{"formula": "SrNiCuAs2", "sg": "I-4m2", "xc": "r2SCAN", "ρ(300 K) [uOhm cm]": 34.8}
{"formula": "ThCaH4", "sg": "No. 123", "xc": "PBEsol", "ρ(300 K) [uOhm cm]": 15.8}
{"formula": "ScRhH3", "sg": "Cmcm", "xc": "PBEsol", "ρ(300 K) [uOhm cm]": 9.4}
{"formula": "Tc3Ti3BP2", "sg": "No. 189", "xc": "r2SCAN", "ρ(300 K) [uOhm cm]": 42.4}